Simulation summary

At the GGA-PBE level, the (11-20) surface of rhombohedral GaZnPS in R3m (7.6 Å slab) shows an EA of 3.70 eV. According to GGA-PBE, the (100) surface of YTaO4 in I-4m2 (4.0 Å film) has an EA of 2.64 eV. According to GGA-PBEsol, Br substituting for I in a sheet of Sc2PCl2I (1 in 4) has an EA of 3.74 eV. According to GGA-PBE, the (100) surface of orthorhombic Si3Ge2Sn in Imm2 (4.1 Å film with H-terminated surfaces) has an EA of 3.32 eV. At the GGA-PBEsol level, the (010) surface of orthorhombic GeSi2 in Imm2 (11.7 Å film with H-terminated surfaces) shows an EA of 3.68 eV. At the GGA-PBE level, the (010) surface of Sb2SSeTe in P21/m (8.1 Å film) shows an EA of 3.69 eV. According to GGA-PBEsol, the (010) surface of monoclinic ZnHgMg2Se4 in Cm (8.4 Å slab) has an EA of 4.19 eV. At the GGA-PBEsol level, the (100) surface of HfO2 in P42/nmc (9.0 Å film) shows an EA of 1.95 eV. In experiments on HfO2 (phase not stated), the electron affinity is 2.7 eV. According to HSE06@PBE, the (11-20) surface of trigonal Al3GaN4 in P3m1 (6.3 Å slab) has an EA of 2.95 eV. At the GGA-PBE level, the (10-10) surface of CoF3 in R-3c (5.9 Å film) (remark: not the ground state) shows an EA of 7.60 eV. According to rev-vdW-DF2, a sheet of SnSb2Te4 in R-3m (1 layer) has an EA of 4.45 eV. At the MS2 level, a thin (111)-oriented layer of CaF2 (t ≈ 9 Å, outermost F atoms replaced with Cl) shows an EA of 2.92 eV. According to r²SCAN+D3(BJ), a sheet of NbOI2 in C2 (3 layers) has an EA of 4.36 eV. According to GGA-PBE, the (11-20) surface of rhombohedral Li4SrCTe in R3m (10.6 Å slab) (remark: doubtful: the cells may differ in a second way, such as a distortion that only some of them made, so their differences needn't come from the stated change) has an EA of 2.55 eV. At the GGA-PBE level, a thin (100)-oriented layer of SiO2 (t ≈ 8 Å, outermost O atoms replaced with Se) shows an EA of 2.34 eV. According to GGA-PBE, the (010) surface of In4NPAs2 in Cm (8.3 Å film) has an EA of 4.35 eV. According to HSE06@PBE, the (010) surface of orthorhombic SnSiO4 in Cmmm (12.8 Å slab) has an EA of 5.12 eV. At the revTPSS level, the (11-20) surface of rhombohedral GaScMgO4 in R3m (4.9 Å slab) shows an EA of 2.32 eV. At the r²SCAN level, the (111) surface of cubic BaF2 (18.0 Å slab) shows an EA of 0.75 eV. According to PBE+D3(BJ), a sheet of SnO in Pmn21 (4 layers) has an EA of 3.36 eV. Measurements on SnO (P4/nmm) find an electron affinity of 3.8 eV (printed film about 4 nm thick, UPS). According to rSCAN, the (11-20) surface of NaYS2 in R-3m (5.9 Å film) has an EA of 2.76 eV. At the PBEsol+D3(BJ) level, a sheet of gamma-GaSe in R3m (1 layer) shows an EA of 3.61 eV. When GaSe (phase not stated) is measured, the electron affinity is 3.35 eV. According to GGA-PBE, the (100) surface of tetragonal SnSi2Ge3 in I-4m2 (8.2 Å film with H-terminated surfaces) has an EA of 3.54 eV. According to r²SCAN+rVV10, the (11-20) surface of In2AsP in P3m1 (4.2 Å film) has an EA of 3.52 eV. At the PBE0@PBE level, the (001) surface of monoclinic GeSiO4 in P2_1/c (9.4 Å slab) shows an EA of 3.84 eV. According to PBE+D3, the (111) surface of antifluorite K2Se in Fm-3m (4.3 Å slab) has an EA of 1.33 eV. According to LDA, the (010) surface of NaNO2 in Imm2 (8.1 Å film) has an EA of 4.68 eV. At the HSEsol level, the (11-20) surface of rhombohedral AlInAsSb in R3m (4.3 Å slab) shows an EA of 3.53 eV. At the HSE06@PBE level, the (100) surface of orthorhombic Al4GaAs5 in Imm2 (8.0 Å slab) shows an EA of 3.91 eV. At the vdW-DF2 level, a sheet of InGaSSe in Cm (2 layers) (remark: doubtful) shows an EA of 4.57 eV. According to GGA-PBEsol, the (11-20) surface of trigonal AuAsTe2 in P3m1 (4.7 Å slab) has an EA of 4.65 eV. At the PBE+D3(BJ) level, the (010) surface of SnGeSiN4 in P21/m (7.9 Å film) shows an EA of 5.37 eV.